Calculated properties

Formula  Space group  System  Theory  Remark  Result
tetragonal SnAl2ZnN4  I-42m, #121  -  HSE06  -  Debye temperature from elastic wave velocities 631.0 K
orthorhombic ScSbO4  Cmmm, #65  -  PBEsol  -  cell volume per atom 12 Å3/atom
CdHgSeTe  Pmm2  -  r2SCAN  without LO-TO splitting  ω_max(Γ) 168 1/cm
orthorhombic AgAu3  Pmm2, #25  under 4.5 GPa  r2SCAN-L  -  cell volume per atom 17 Å3/atom
In2PAs  R-3m  -  r2SCAN  -  effective mass of electrons 0.06 m0
rhombohedral LaSrNS  R3m, #160  -  PET-MAD-S 1.6 (machine-learned potential)  without LO-TO splitting  ω_max(Γ) 376 1/cm
monoclinic InRb2KF4  Pm, #6  -  LDA  -  heat of formation -2.6 eV per atom
CaZrIr2Al  I-4m2  -  PET-OMat-S (machine-learned potential)  -  wavenumber of the lowest-lying optical phonon at the Brillouin zone centre (negative if imaginary) 100.7 1/cm